Calculated properties

- Ba2GaAsP (Pmmn), neutral Ga on the As site, calculated in a cell of 30 atoms: WC density of states within about 0.4 eV of the Fermi energy 0.384 states/eV per atom
- Rb2NiH4, film, in (100) orientation,, film thickness ~9 Å, plane indexed on the ordered lattice, Cl replacing the outermost H atoms: HLE16 conduction band minimum below the vacuum level 5.04 eV
- Ti3Cu2Ga (P4/mmm), Al substitutional on Ga, substitution level 1/4: DFT-HSE06 density of states within about 0.4 eV of the Fermi energy 0.746 states/eV per atom
- Mg2NiPdO6 (R3): DFT-PBEsol (remark: doubtful: two programs disagree under PBEsol) harmonic mean of the directional hole effective masses 3.871 m₀
- TiPd2Au4 (C2/m), (100) face, 13.5-Å-thick slab: EAM (force field) specific surface energy 1.31 J/m^2
- CsCaHF2 (P4/mmm), Bi substitutional on Ca, substitution level 1/6: r2SCAN0 computed occupied-unoccupied gap 2.828 eV, total magnetic moment per cell 1 μ_B, maximum site-projected spin moment 0.187 μ_B
- In3Sn (I4/mmm): DFT-PBEsol elastic constant C44 10.52 GPa
- SrZnF4 (I41/a), (001) surface, 11.6 Å film: DFT-PBEsol specific surface energy 0.45 J/m^2
- La2Ag3Zn4In (P-4m2), neutral La on the Zn site (site 1 of 3), calculated in a cell of 30 atoms: DFT-r2SCAN mean radial displacement of the defect's first coordination shell (positive outward) 0.264 Å, maximum atomic displacement in the host lattice 0.270 Å
- HfZr2Ga2 (P4/mbm): DFT-PBEsol density of states within about 0.4 eV of the Fermi energy 1.015 states/eV per atom
- SiGeC4N8 (P-43m): G0W0+BSE (remark: doubtful: the step to a band edge, which was taken from another method's bands, may not hold here) lowest optically allowed excitonic transition energy 5.114 eV
- Pb2RuBiO6, (001) film, about 8 Å thick (on the ordered crystal's own axes), with Ba for the outermost Pb: DFT-r2SCAN net magnetization 0.30 Bohr magnetons per atom